DFT results

| formula | symmetry | system | functional | formation energy E_f [eV] |
|---|---|---|---|---|
| Hf2FeIr | P4/mmm | neutral iron antisite on the iridium site (FeIr), 32-atom simulation cell, with respect to the elemental phases | r2SCAN | 1.7 |
| SrCa11 | P4/mmm | neutral calcium vacancy (VCa) (site 2 of 5), Sr-rich case, periodic cell with 24 atoms | PBEsol | 1.2 |